Computed values

According to PBEsol on HSE06 geometries, the Ge-Au pair (Ge_Si–Au_Si) in diamond cubic Si (Fd-3m) (charge +1, spin 1, about Cs symmetry, nucleus: Si with 3 Si at 2.34 to 2.36 Å and 1 Au at 2.43 Å, 2.43 Å from the atom with the most spin) (remark: the ground state is unsure; the isotropic part lacks core polarization) has a ²⁹Si a_iso of -34.3 MHz and an anisotropic ²⁹Si hyperfine constant b (A∥ = a + 2b) of -12.7 MHz.